DFT results

Al₄Ni₃ (space group C2/m) was studied in PBEsol, where its shortest bond length from Al to its first coordination sphere equals 2.375 Å and its maximum distance from Al to its first-shell neighbors equals 2.491 Å.

Within PBE, Y3AlO6 (space group Cm) is found to have a shortest bond length from Al to its first coordination sphere of 1.742 Å and a maximum distance from Al to its first-shell neighbors of 1.909 Å.

AlIn₃Sc₃N₇ (space group Cm) was studied in r2SCAN, where its shortest bond length from Al to its first coordination sphere equals 2.123 Å and its maximum distance from Al to its first-shell neighbors equals 2.193 Å.

Within PBEsol, AlGa₃N₄ (space group Pm) is found to have a shortest bond length from Al to its first coordination sphere of 1.895 Å and a maximum distance from Al to its first-shell neighbors of 1.903 Å.

Within PBE, eta2-AlCu (space group C2/m) is found to have a shortest bond length from Al to its first coordination sphere of 2.407 Å and a maximum distance from Al to its first-shell neighbors of 3.086 Å.

Within PBEsol, Al₃InMg₂O₈ (space group Cm) is found to have a shortest bond length from Al to its first coordination sphere of 1.824 Å and a maximum distance from Al to its first-shell neighbors of 2.043 Å.

AlGaSe₃ (space group C2/m) was studied in PBE, where its shortest bond length from Al to its first coordination sphere equals 2.539 Å and its maximum distance from Al to its first-shell neighbors equals 2.646 Å.

In2Al3P2As3 (space group Cm) was studied in PBE, where its shortest bond length from Al to its first coordination sphere equals 2.368 Å and its maximum distance from Al to its first-shell neighbors equals 2.493 Å.

InGaAl5As7 (space group Cm) was studied in PBE, where its shortest bond length from Al to its first coordination sphere equals 2.466 Å and its maximum distance from Al to its first-shell neighbors equals 2.501 Å.

Within PBE, Ga₂Al₂As₃Bi (space group Pm) is found to have a shortest bond length from Al to its first coordination sphere of 2.472 Å and a maximum distance from Al to its first-shell neighbors of 2.691 Å.

Within PBEsol, Al₃GaAsSb₃ (space group Cm) is found to have a shortest bond length from Al to its first coordination sphere of 2.474 Å and a maximum distance from Al to its first-shell neighbors of 2.706 Å.